We ran PBE+D3 on Al8Te3Se3S2 (Pm, #6) and found that its average electron effective mass is 0.56 m₀. When Pb2ZrSnO6 (Pmm2, #25) (+1.5% uniaxial strain along [100]) is calculated with DFT-PBEsol, the average electron effective mass is 0.34 m₀.